Computed values

We ran r2SCAN+rVV10 on an arsenic-on-sulfur substitution in stibnite antimony(III) sulfide (#62) (Wyckoff position 4c, coordinated by 3 Sb at an average distance of 2.72 Å) and found that its minimum As–S interatomic distance in charge state +5 is 2.26 angstrom, its As displacement from the ideal lattice site, charge state +5 is 2.19 angstrom, its minimum As–Sb interatomic distance in charge state -1 is 2.63 angstrom and its As displacement from the ideal lattice site, charge state -1 is 0.20 angstrom.
When an arsenic-on-zinc substitution in Zn4SeS3 (#215) (chemically ordered alloy) is calculated with DD-RSH-CAM, the minimum As–S interatomic distance in charge state 0 is 2.44 angstrom, the As displacement from the ideal lattice site, charge state 0 is 0.67 angstrom, the minimum As–S interatomic distance in charge state -1 is 2.47 angstrom, the As displacement from the ideal lattice site, charge state -1 is 0.79 angstrom, the minimum As–S interatomic distance in charge state -2 is 2.27 angstrom and the As displacement from the ideal lattice site, charge state -2 is 1.31 angstrom.